When the reaction Si-H + HBr → Si-Br + H2 of one molecule with one Si-H bond in amorphous SiCN:H dielectric whose H atomic fraction is 39% (represented by Si36N22C28H54) (at one 1.49 Å bond picked for a low product, with the attacked Si bonded to 1 H and 3 N, and the leaving H to 1 Si) is calculated with r2SCAN+rVV10 (remark: barely checked against measurements; the glass is a bond-switching model; other bonds change too; probably about 0.2 eV too low, to judge by coupled cluster on molecules), the barrier height ΔE‡ relative to the infinitely separated molecule and glass is 0.91 eV and the activation energy Ea from the lowest-energy pre-reaction state at the bond is 0.68 eV. We ran HSE06+D3(BJ)//r2SCAN+rVV10 on a single Rh adatom on bare rutile TiO2(110) (unreacted with the surface) (remark: the same calculation in r2SCAN+rVV10 missed its lab check; depends on the slab's thickness) and found that its adatom binding energy Eb, free-atom reference (positive = bound) is 2.35 eV. When a Ga atom (bonded to 4 O; 3.77 Å from the defect) at an O vacancy holding two H (charge 0; as two H on metals; the missing O was bonded to 2 Ga and 2 Zn; nearest metals Ga at 1.9 Å, Zn at 2.3 Å, Zn at 2.7 Å, Zn at 3.0 Å and Ga at 3.0 Å) in gallium zinc oxide (amorphous, 1 Ga per 1 Zn) is calculated with LAK on r2SCAN geometries (remark: such values missed their lab check; a learned potential made the glass), the nuclear quadrupole coupling constant C_Q of ⁷¹Ga is 14.0 MHz. When W on Y's site in cubic Y2O3 (space group Ia-3) (on the 8a site with 6 O neighbours at a mean 2.28 Å) is calculated with G0W0 from r2SCAN + r2SCAN relaxation energies (remark: spin-orbit coupling matters here, and is left out; less sure for a partly filled d or f shell; the host's gap may be too narrow; not converged with the cell's size; not checked against measurements), the triple donor level (3+/2+) above Ev is 2.93 eV. We ran LAK on r2SCAN geometries on an O atom (bonded to 2 Ga and 1 Zn; 2.69 Å from the defect) at interstitial H (charge -1; as H on metal; nearest metals In at 1.8 Å, Ga at 2.0 Å, Ga at 2.6 Å, Zn at 2.8 Å and In at 3.4 Å) in amorphous mixed oxide of indium, gallium and zinc in the atomic proportions 5:1:3 (remark: such values missed their lab check; a learned potential made the glass; usually not the lowest form at this charge) and found that its electric quadrupole coupling constant C_Q of the O-17 nucleus is 4.32 MHz. When the gas-phase dissociation GaMeF2 → GaMeF + F is calculated with r2SCAN-D4//ωB97X-D3(BJ) (remark: not checked against measurements), the BDE(0 K) is 5.41 eV. We ran rev-vdW-DF2 on the band of the O-H stretch of hydrogen-bonded OH bonded to Si (the higher in wavenumber of 2 such; one mode per cell) at the reacting site after the step O-H* + SiMe2(NMe2)2 → O-SiMe2(NMe2)* + HNMe2 on low-cristobalite SiO2(101) (single-silanol coverage: 4.9 nm⁻²) (1.6 nm² cell) (remark: such values missed their lab check in r2SCAN+rVV10; the product may have lower forms) and found that its ν̃_harm is 3381 cm⁻¹. When a C atom (in C4H10Al; bonded to 3 H and C; C-C 1.54 Å) of reacted AlEt3 (split into C4H10Al (on O) and C2H5 (on Ga)) on amorphous InGaZnO4 with 6.9 OH groups/nm² (coverage 0.86 per nm²) is calculated with HSE06 ΔSCF on r2SCAN+rVV10 geometries (remark: its lab check passed, but had no case like this; one small patch, and a learned potential made the glass; the surface is metastable, as it has a lower form; other products may be lower), the C 1s core ionization energy (relative to the vacuum level of the surface with no adsorbate, calibrated using one experimental peak) is 289.96 eV. We ran optB88-vdW//r2SCAN+rVV10 on MoOCl4 adsorbed on a full inhibitor layer of 3-hexyne (bound by hexyne → C6H9* + ½ H2; 3.4 per nm²), less one molecule per cell, on bare W(110) (1.48 nm² cell) (remark: not checked against measurements) and found that its adsorption energy for molecular (undissociated) adsorption, negative if favourable is -2.97 eV. When bond cleavage in isolated MoO(NH2)2⁻ giving MoO(NH2)⁻ + NH2 is calculated with ωB97M-V//ωB97X-D3(BJ) (remark: not checked against measurements), the ΔE of dissociation at 0 K is 3.67 eV. When a Zn atom (bonded to 4 O; 3.11 Å from the defect) at an O vacancy (charge +2; the missing O was bonded to 1 In, 2 Ga and 1 Zn; nearest metals In at 2.2 Å, Ga at 2.2 Å, Ga at 2.4 Å, Zn at 3.1 Å and Ga at 3.2 Å) in amorphous mixed oxide of indium, gallium and zinc in the atomic proportions 4:2:3 is calculated with HSE06 on r2SCAN geometries (remark: such values missed their lab check; a learned potential made the glass; the structure isn't a minimum in HSE06), the ⁶⁷Zn NMR quadrupolar coupling parameter C_Q is 23.8 MHz. We ran HSE06-D3(BJ)//r2SCAN+rVV10 on the reaction Ni* + 2 F* + Hacac(g) → Ni vacancy + NiF(acac)(g) + HF(g) at a top Ni atom (originally bonded to 5 F) on NiF2(110) surface (1.20 nm² cell) (remark: r2SCAN+rVV10 missed its lab check on which materials etch) and found that its overall reaction energy per atom removed is 4.33 eV. We ran rev-vdW-DF2//r2SCAN+rVV10 on acetic acid adsorbed on amorphous HfO2 with 6.7 OH per nm² (1.19 nm² cell) (remark: not checked against measurements; one patch of a glass that a learned potential made) and found that its adsorption energy for molecular (undissociated) adsorption, negative if favourable is -1.14 eV. When the gas-phase dissociative electron attachment e⁻ + HfCl2(OMe) → HfCl2⁻ + OCH3 is calculated with r2SCAN-D4//ωB97X-D3(BJ) (remark: not checked against measurements), the thermodynamic energy threshold E_thr at 0 K is 4.07 eV. When the aqueous conversion of [Mn(C3H4N2)(OH)(H2O)4]⁺ (distorted octahedral, sextet, ligand bound by 1 ring N, protonated at ring N) to [Mn(C3H3N2)(H2O)5]⁺ (octahedral, sextet, ligand bound by 1 ring N) (balanced by liquid water; ligand, in any protonation state: imidazole) is calculated with r2SCAN-D4/SMD//B3LYP-D4 with no outer waters (remark: not checked against measurements), the ΔG° at 25 °C is 1.4 kJ/mol. When one added water molecule (whole or as two hydroxyls) in amorphous In-Zn oxide (In:Zn = 1:3) (at a site beside a void where it rests at charge 0 as two hydroxyls, with O bonded to Zn at 2.01 Å, Zn at 2.04 Å, Zn at 2.06 Å, and O bonded to Zn at 2.04 Å, Zn at 2.08 Å, Zn at 2.09 Å, Fermi level at the conduction band minimum, against water vapour) is calculated with DD-PBE0 (remark: a learned potential made the glass; not checked against measurements, and a related check on crystals missed; without dispersion; one site in one model), the defect formation energy, q = 0 is -1.35 eV.